Calculated properties

In2Ni4Rb (space group I4/mcm, tetragonal) by DFT (PBE) → volume 18.7 Å³ per atom